DFT results

Q: What does DFT-r2SCAN give for niobium diboride (C2/m, no. 12)?
A: The mean atomic volume is 10 A^3/atom.

Task: estimate the DFT-r2SCAN result for TiMo3C3 (Pmma).
Answer: mean atomic volume 11 A^3/atom